Calculated properties

| crystal | space group | system | functional | remark | calculated largest eigenvalue gap in the neighborhood of the Fermi level [eV] |
|---|---|---|---|---|---|
| Mg3Zn4Se7 | No. 160 | V_Zn^{0} center (site 4 of 4), 42-atom cell | HSE06 | doubtful | 2.223 |